First-principles data

Within DFT-HSE06, Zr₄Ag(101) surface (I4/mmm) (9.4 Å thick) is found to have a density of states N(E) averaged over approximately EF ± 0.2 eV of 0.835 states/eV per atom.
Within MGGAC, the (110) surface of LaSb (lanthanum antimonide) (P4/mmm) (8.8 Å thick) (remark: doubtful) is found to have a density of states N(E) averaged over approximately EF ± 0.2 eV of 0.421 states/eV per atom.
The (110) surface of Sc5CoAg4 (P4/mmm) (9.2 Å film) was studied in r²SCAN+rVV10, where its density of states N(E) averaged over approximately EF ± 0.2 eV equals 0.846 states/eV per atom, its spin polarization near EF equals -3.29 % and its largest on-site spin moment equals 1.408 μ_B.
Within rMS-RPBEl, a (100) film of CoSe2 (about 9 Å thick) is found to have a density of states N(E) averaged over approximately EF ± 0.2 eV of 0.557 states/eV per atom.
A (001)-oriented film of Ti₂Rh₃ (~8 Å thick, outermost Rh replaced by Ir) was studied in r²SCAN+SOC, where its density of states N(E) averaged over approximately EF ± 0.2 eV equals 0.993 states/eV per atom.
ScNiAl₂ (Cmcm) was studied in DFT (LDA), where its density of states N(E) averaged over approximately EF ± 0.2 eV equals 0.440 states/eV per atom.
LuIrSn(101̄0) surface (P6̄2m) (12.9 Å thick) was studied in optB88-vdW (remark: doubtful), where its density of states N(E) averaged over approximately EF ± 0.2 eV equals 0.625 states/eV per atom.
Within rVV10, L21 ZrCo₂Al(110) surface (10.6 Å thick) (remark: doubtful) is found to have a density of states N(E) averaged over approximately EF ± 0.2 eV of 0.668 states/eV per atom.
Within DFT-HSE06, the (010) surface of TiRh6Al5 (Cmmm) (12.6 Å film) is found to have a density of states N(E) averaged over approximately EF ± 0.2 eV of 0.292 states/eV per atom.
Within DFT-HSE06, the (001) surface of YIrGa (Pnma) (11.5 Å film) is found to have a density of states N(E) averaged over approximately EF ± 0.2 eV of 0.524 states/eV per atom.
Within DFT-PBEsol, Sr₂Ag₂In(010) surface (C2/c) (12.2 Å thick) is found to have a density of states N(E) averaged over approximately EF ± 0.2 eV of 0.720 states/eV per atom.
Within DFT-r2SCAN, B19 VPt(001) surface (14.2 Å thick) is found to have a density of states N(E) averaged over approximately EF ± 0.2 eV of 1.127 states/eV per atom.
Within DFT-HSE06, Rb₂NbCl₆ (Fm3̄m) is found to have a density of states N(E) averaged over approximately EF ± 0.2 eV of 1.087 states/eV per atom.
The (10-10) surface of NiAs-type CoS (P63/mmc) (14.3 Å film) was studied in r²SCAN+rVV10, where its density of states N(E) averaged over approximately EF ± 0.2 eV equals 0.691 states/eV per atom.
PdAuNiSn₂(112̄0) surface (P3m1) (4.4 Å thick) was studied in DFT-HSE06, where its density of states N(E) averaged over approximately EF ± 0.2 eV equals 0.384 states/eV per atom.
GeSbTe₃ (R3m) was studied in DFT-r2SCAN, where its density of states N(E) averaged over approximately EF ± 0.2 eV equals 0.483 states/eV per atom.
Within rMS-RPBEl, TaAu (P4/mmm) is found to have a density of states N(E) averaged over approximately EF ± 0.2 eV of 0.647 states/eV per atom and an avg. Fermi velocity vF of 6.452 10⁵ m/s.
A (001)-oriented film of Ag₄Cu (film thickness ca. 11 Å, Miller indices {103} in the underlying tetragonal lattice, Zn substitution at the outermost Ag positions) was studied in BEEF-vdW, where its density of states N(E) averaged over approximately EF ± 0.2 eV equals 0.352 states/eV per atom.
Ta₄Nb₄Mo (I4/mmm) was studied in r²SCAN+SOC, where its density of states N(E) averaged over approximately EF ± 0.2 eV equals 1.191 states/eV per atom.
Within DFT-HSE06, HfTi₂Ga₂ (P4/mbm) is found to have a density of states N(E) averaged over approximately EF ± 0.2 eV of 0.734 states/eV per atom.
Within SCAN+rVV10, a (001)-oriented film of Fe₄Zn₃ (roughly 10 Å in thickness, a {100} face of the cubic parent, outermost zinc substituted with indium) is found to have a density of states N(E) averaged over approximately EF ± 0.2 eV of 0.682 states/eV per atom, a spin polarization near EF of -40.50 % and a largest on-site spin moment of 2.556 μ_B.
Within DFT (LDA), NbPd₂(100) surface (I4/mmm) (10.0 Å thick) is found to have a density of states N(E) averaged over approximately EF ± 0.2 eV of 1.212 states/eV per atom.
Within vdW-DF3-opt1, PdAu3Cu2In3 (P-62m) is found to have a density of states N(E) averaged over approximately EF ± 0.2 eV of 0.355 states/eV per atom.
Within DFT-HSE06, Au₂PdSn (I4̄m2) is found to have a density of states N(E) averaged over approximately EF ± 0.2 eV of 0.338 states/eV per atom and an avg. Fermi velocity vF of 9.818 10⁵ m/s.